Simulation summary

According to PBE+D3(BJ), Sb incorporated on the Se sublattice (Sb_{Se}) (site 1 of 4) in Mo3SSe4Te (space group No. 8) (1 out of 12) has a lattice constant a of 12.74 Å, a lattice constant b of 3.324 Å, a lattice constant c of 9.907 Å, a mean distance from the doped site to its 3 nearest neighbours of 2.708 Å and a change in volume per atom of -0.247 %. According to PBE, CdSnO3 (space group No. 12) has a mean distance from Cd to its 4 nearest neighbours of 2.243 Å. According to r²SCAN, Ag8O3F (space group No. 164) has a formation energy of -0.28 eV/atom. At the r2SCAN+rVV10 level, a neutral O interstitial in ZrSnS2Se2 (space group Pm) (24-atom cell, from the pure elements) (remark: doubtful: it includes the strain energy of another functional's geometry) shows a formation energy of -2.06 eV. According to PBE, the (11-20) surface of MgCdS2 (space group P3m1) (8.2 Å film) has an electron affinity of 3.88 eV. At the GLLB-SC level, a sheet of Bi3Sb3SeS2Te6 shows a theoretical band gap of 1.55 eV. At the r²SCAN level, neutral N at an interstitial site (N_{i}) in MnB2 (space group No. 191) (supercell size: 24 atoms) shows a density of states within about 0.4 eV of the Fermi level of 0.310 states/eV per atom, a spin polarisation near the Fermi level of -8.01 %, a net spin moment of the cell of 0.208 μB and a largest spin moment on one atom of 2.738 μB. According to PBE, Al3Si (space group No. 194) has a density of 2.814 g/cm³, a mean distance to the nearest neighbour of 2.796 Å, a lattice constant a of 5.629 Å, a lattice constant c of 4.689 Å and a mean distance from Si to its 12 nearest neighbours of 2.829 Å. According to PBEsol, NiSc (space group No. 123) (with +3% equibiaxial strain applied parallel to (001)) has a density of states within about 0.4 eV of the Fermi level of 0.717 states/eV per atom. According to r²SCAN, Ti2HfCN2 (space group Imm2) has a density of states within about 0.4 eV of the Fermi level of 0.338 states/eV per atom. At the HSE06@PBE level, TlGaS2 (space group No. 156) shows a theoretical band gap of 0.96 eV. Experimentally, TlGaS2 (C2/c) has a band gap of 2.45 eV (direct). At the PBEsol level, the (11-20) surface of Lu (space group P63/mmc) (5.2 Å film) shows a work function of 3.02 eV. In the lab, Lu (hcp, P63/mmc) shows a work function of 3.3 eV.